First-principles data

| crystal | case | functional | remark | result |
|---|---|---|---|---|
| interstitial H in amorphous InGaZnO4 (cooled at 270 K/ps) | Fermi level at the conduction band minimum, against ½H2 | DD-PBE0 | a learned potential made the glass; the activation energy is too high, to judge by measurements | σ over samples of min E$_f$ + E$_m$ (long-range), charge +1 0.14 eV |
| H interstitial in an amorphous Ga-Zn mixed oxide (Ga:Zn = 5:1 by moles of metal) | E$_F$ at the CBM, referenced to ½H$_2$ | DD-PBE0 | a learned potential made the glass; the activation energy is too high, to judge by measurements | σ over samples of min E$_f$ + E$_m$ (long-range), charge +1 0.13 eV |
| interstitial H in amorphous In-Ga-Zn oxide (In:Ga:Zn = 1:2:1) | Fermi level at the conduction band minimum, against ½H2 | r²SCAN | a learned potential made the glass; the activation energy is too high, to judge by measurements | σ over samples of min E$_f$ + E$_m$ (long-range), charge +1 0.11 eV |
| H at an interstitial site in amorphous In-Ga-Zn oxide (In:Ga:Zn = 4:1:1 at. ratio) | E$_F$ at the CBM, referenced to ½H$_2$ | HISS | a learned potential made the glass; the activation energy is too high, to judge by measurements | σ over samples of min E$_f$ + E$_m$ (long-range), charge +1 0.07 eV |
| H at an interstitial site in amorphous In-Ga-Zn oxide (In:Ga:Zn = 10:1:1 at. ratio) | E$_F$ at the CBM, referenced to ½H$_2$ | HSE06 (relaxed in HSE06) | a learned potential made the glass; the activation energy is too high, to judge by measurements | σ over samples of min E$_f$ + E$_m$ (long-range), charge +1 0.11 eV |
| oxygen vacancy in amorphous indium–zinc oxide (In:Zn atomic ratio 5:1) | E$_F$ at the CBM, referenced to ½O$_2$ | HISS | a learned potential made the glass; not checked against measurements | σ over samples of min E$_f$ + E$_m$ (long-range), charge +2 0.26 eV |
| H at an interstitial site in amorphous In-Ga-Zn oxide (In:Ga:Zn = 3:1:1 at. ratio) | E$_F$ at the CBM, referenced to ½H$_2$ | HSE | a learned potential made the glass; the activation energy is too high, to judge by measurements | σ over samples of min E$_f$ + E$_m$ (long-range), charge +1 0.13 eV |
| oxygen vacancy in amorphous indium–zinc oxide (In:Zn atomic ratio 1:5) | E$_F$ at the CBM, referenced to ½O$_2$ | HSE | a learned potential made the glass; not checked against measurements | σ over samples of min E$_f$ + E$_m$ (long-range), charge +2 0.23 eV |